First-principles data

Q: What does PBEsol, harmonic give for CsLa2CuTeSe3 in Cmcm, #63 (element: Cu)?
A: The one-dimensional root mean square displacement of copper atoms at 298 K (PBEsol) is 0.134 Å.